Calculations on Mo randomly substituted for Rh in cubic metallic rhodium (space group #225) (2.9 defects per 100 lattice sites) with GGA-PBEsol yield an electronic density of states at the Fermi energy, N(EF) of 1.2 states/(eV atom).